First-principles data

According to r2SCAN with HSE06 band edges, the point defect C_Mg in rutile MgF2 has a zero-phonon line for electron capture in charge state +1 of 4.96 eV, a d_FC (electron capture, initial charge state +1) of 2.92 eV, an average phonon energy for electron capture in charge state +1 of 84 meV, a classical barrier for nonradiative electron capture in the +1 charge state of 0.36 eV and an emission linewidth at 300 K for electron capture by the +1 charge state of 1.21 eV. At the HSE06 ΔSCF on r2SCAN+rVV10 geometries level, a C atom (in C7H9O3Ru; bonded to 3 H and C) of the adsorbed product of the step O-Ru(EtCp)* + O3 → O-Ru(EtCpO3)* (earlier: Ru(EtCp)(dmpd) binds at O-H and loses dmpd as Hdmpd; dmpd = 2,4-dimethylpentadienyl) on α-cristobalite SiO2(101) with 4.9 single silanols per nm² (coverage 0.61 per nm²) (remark: not checked against measurements; the product may have lower forms) shows a core-level C 1s binding-energy shift (relative to C bonded to 3 H and C in gaseous Ru(EtCp)(dmpd), 1.52 Å from its heavy neighbour) of -0.29 eV. According to RPBE on rescaled r2SCAN geometries, O bound to the Ta vacancy in TaB2 (space group #191) (O coordinated by 2 B) (remark: not checked against measurements; the real crystal is probably full of vacancies, unlike this ideal one) has an interstitial O–vacancy binding energy without zero-point correction (positive = attractive) of 0.99 eV and an O–vacancy binding energy (relative to interstitial O, positive for attraction, with r2SCAN ZPE correction) of 1.00 eV. According to r2SCAN with HSE06 band edges, the point defect Ag_Nb in B-Nb2O5 (remark: a further charge may be stable) has a max. stable charge state q of 6 e and a minimum stable charge q_min of -4 e. At the hybrid DFT (HSE06) level, O_i in the interfacial region of HfO2 on Si(001) (6.5 Å into the amorphous HfO2 from interface 1, the upper (001) face of Si against HfO2, bonded to 3 Hf + 1 O at charge 0, bonded to 3 Hf at charge -2, Fermi level at the VBM of Si, against O2 molecules) (remark: one site in one model; includes a wider rearrangement of the stack; its depth differs with its charge; not checked against measurements) shows an E_f (q = -2) of -0.73 eV. At the HSE06 ΔSCF on r2SCAN+rVV10 geometries level, a C atom (in C6H19HfN3; bonded to 3 H and N; C-N 1.46 Å; one of 4 alike) of reacted Hf(NMe2)4 (split into C6H19HfN3 (with H from the slab, on Hf and O) and C2H7N (with H from the slab, with no bond to the surface)) on hydroxylated m-HfO2(-111) with 2.3 terminal OH, 2.3 bridging OH and 2.3 H2O per nm² (adsorbate coverage of 0.76 per nm²) (remark: its lab check passed, but had no case like this; other products may be lower) shows a C 1s core ionization energy (relative to the vacuum level of the surface with no adsorbate, calibrated using one experimental peak) of 289.96 eV. According to HSE06 (partly with r2SCAN force constants) + T-matrix and Boltzmann transport, interstitial Fe in wurtzite InN (space group P63mc) (charge +2, 4 unpaired electrons, no free-carrier scattering, 1e20 defects/cm³, averaged over directions) (remark: the same calculation in r2SCAN missed its lab check on dopants that give free carriers; the defect's scattering is probably a little low; leaves out scattering by the defect's spin or reorientation) has a suppression of the phonon thermal conductivity at 300 K of 58 % and an increase in inverse thermal conductivity at 300 K of 10 m K/kW. At the r2SCAN+rVV10//rev-vdW-DF2 level, the reaction Ru(C2H5)Cp(CO)2* → Ru(C2H5)(CO)2* + (Cp)* on Ru(10-11) (remark: the same calculation in rev-vdW-DF2 missed its lab check; DFT didn't follow the whole path) shows an activation energy from the adsorbed reactant of 0.27 eV and an apparent activation barrier, referenced to the gas-phase reactant of -3.88 eV. According to rev-vdW-DF2//r2SCAN+rVV10, the etch step *La + *OH + HBr(g) → *La-Br + H2O(g) (HBr turning OH into H2O; once the site has reacted with 1 HBr) on hexagonal La2O3(0001) with no adsorbates (1.20 nm² slab model) (remark: not checked against measurements; other bonds change too) has a rxn energy (sep. reactants → sep. products, best site found) of -0.60 eV. At the rev-vdW-DF2//r2SCAN+rVV10 level, the reaction Zn* + 2 F* + 2 Hhfac(g) → Zn vacancy + Zn(hfac)2(g) + 2 HF(g) at a top Zn atom (originally bonded to 5 F) on (101) ZnF2 (A = 1.32 nm² per surface cell) (remark: r2SCAN+rVV10 missed its lab check on which materials etch; a structure isn't fully relaxed) shows an overall reaction energy per removed atom of 1.99 eV. At the rev-vdW-DF2 level, an ordered monolayer of the alcohol C10H5F17O (R-OH → RO* + ½ H2, R = 1H,1H,2H,2H-perfluorodecyl) on bare Ag(111) surface (areal density 2.32 nm⁻², 1-molecule supercell) shows a n(gauche) for the tail bonds of 0 per cell, an average number of bonds anchoring the adsorbate to the surface of 3 per molecule and a mean d(O_mol–Ag_surf) of 2.31 Å. At the rev-vdW-DF2 level, CCH2CHCCCHCHC adsorbed on the Ir (100) facet (remark: this method missed its lab check) shows a formation energy ΔE_f with respect to gaseous CH4 and H2 of 6.64 eV.